DFT results

formula	symmetry	method	result
SrHo₂PtO₅	P4/mbm	r2SCAN meta-GGA	shear modulus 51.8 GPa; Young's modulus E 140 GPa
Y₂Re₃In(0001) surface	R3̄m	r2SCAN meta-GGA	workfunction 3.31 eV
MnAlAsSe	Pmm2	r2SCAN meta-GGA	theoretical density 4.11 g/cm³; E_compound − E_competing phases 17 meV atom⁻¹; E_coh 3.82 eV atom⁻¹
MoON	Pmmn	r2SCAN meta-GGA	current spin polarisation (positive for majority spin) 0.00 %; lowest intraband plasma frequency over all polarization directions 0.43 eV; maximum plasma frequency over all directions 6.91 eV; product of bulk resistivity and electron mean free path 14.6 10⁻¹⁶ Ω m²; ρλ along the best axis 5.8 10⁻¹⁶ Ω m²; resistivity–mean free path product along the least favorable axis 888.1 10⁻¹⁶ Ω m²